Simulation summary

[PBEsol at r2SCAN's lattice] 4H-SiC (#186), fluorine on the carbon site paired with vanadium on the silicon site, 4H, q = +3, Cs symmetry: d_min(F–Si) at the defect = 1.874 Å
[harmonic transition-state theory on r2SCAN+rVV10//rev-vdW-DF2] elementary step *Ti(CH3)Cl3 → *Ti(CH2)Cl3 + *H on Si-terminated C54-TiSi2(111) in the presence of 8.8 preadsorbed CH3 per nm², in-plane cell area 1.36 nm² (remark: the same calculation in rev-vdW-DF2 missed its lab check on clean surfaces' barriers; the surface itself rearranges; an adsorbed state may be short-lived; it may split as it lands; the layer rearranges into a higher form than its reference, and a lower one may exist; may include a further rebuilding of the surface; may be too fast, as any rise to the separated fragments isn't counted): log10 of the forward rate coefficient in s⁻¹ at 200 °C = -10.4, log10 of the forward rate coefficient in s⁻¹ at 300 °C = -6.8, log10 of the forward rate coefficient in s⁻¹ at 400 °C = -4.2
[r2SCAN with half a core hole] amorphous InZnO_x (In/Zn = 1/5), O atom (of a hydroxyl; neighbours Zn at 2.04 Å (which has 4 O), Zn at 2.06 Å (4 O), In at 2.47 Å (6 O); H at 0.989 Å; 0.99 Å from the defect) at interstitial H (charge +1; as a hydroxyl; nearest metals Zn at 2.4 Å, Zn at 2.4 Å, Zn at 2.5 Å, In at 2.7 Å and Zn at 2.7 Å) (remark: such values missed their lab check; a learned potential made the glass): defect-induced shift of the same atom's O K-edge onset = 1.87 eV, defect-induced shift of the same atom's O K-edge absorption centroid = 1.47 eV
[RPBE//rev-vdW-DF2] reaction Al(CH3)2Cl* → Al(CH3)Cl* + CH3* on Al-terminated γ-TiAl(110) precovered with 8.8 CH3 per nm², in-plane cell area 1.37 nm² (remark: the layer has a lower arrangement that the search missed; the barrier may be too high, as the path starts above the reactants' lowest state; the saddle has no imaginary mode on a rigid slab; the surface itself rearranges; counts from the reactant's rearranged layer; the top may be too high, as its layer is in a higher form than the reactant's; the search may have missed a lower arrangement of the layer; may include a further rebuilding of the surface; the layer is metastable; DFT didn't follow the whole path; it binds differently on the clean surface): ΔE_a,app (covered − clean), with gas-phase reference states = 2.43 eV
[rev-vdW-DF2] NH2/H-terminated GaN(10-10) (one NH2 on each surface Ga, one H on each surface N), band of the bend of NH bonded to three Ga (the lower in wavenumber of 2 such; one mode per cell) at the reacting site before the step N-H* + HfCl4 → N-HfCl3* + HCl, in-plane cell area of 1.0 nm²: harmonic normal-mode frequency = 984 1/cm
[DFT (r2SCAN)] amorphous In-Ga-Zn oxide (In:Ga:Zn = 1:4:1), Ga atom (bonded to 4 O; 3.16 Å from the defect) at an O vacancy holding two H (charge +2; as one H on metal and a hydroxyl; the missing O was bonded to 1 In, 1 Ga and 2 Zn; nearest metals Zn at 1.9 Å, Zn at 2.0 Å, Ga at 2.2 Å, In at 2.4 Å and Ga at 3.5 Å) (remark: such values missed their lab check; a learned potential made the glass; the structure isn't a minimum in HSE06): ⁷¹Ga quadrupole coupling C_Q (eQV_zz/h) = 12.4 MHz, electric field gradient asymmetry parameter = 0.34
[r2SCAN+rVV10] adsorbate-free Au(111), etch step SF6(g) → F (on 2 Au) + SF5 (on 2 Au), where the SF5 is held only through its F, with no bond from its S to the surface (SF6 breaking its S-F bond), surface area of 1.16 nm² per cell (remark: not checked against measurements; a higher saddle may lie on the way; the saddle covers only a later part of the step; the saddle covers only part of the step; the saddle may be that of another motion): reverse barrier = 0.08 eV
[DFT (r2SCAN)] amorphous mixed oxide of indium, gallium and zinc in the atomic proportions 1:3:6, Ga atom (bonded to 4 O; 3.56 Å from the defect) at an O vacancy holding two H (charge 0; as two H on metals; the missing O was bonded to 1 Ga and 3 Zn; nearest metals Ga at 1.6 Å, Zn at 2.1 Å, Zn at 2.2 Å, Zn at 2.7 Å and Zn at 3.4 Å) (remark: not checked against measurements; a learned potential made the glass; with the core hole its sign may differ): initial-state contribution to the Ga 1s binding energy shift from the average over Ga atoms in the defect-free film = -0.30 eV, Ga 1s BE shift (initial state only, same atom, defective minus pristine) = -0.21 eV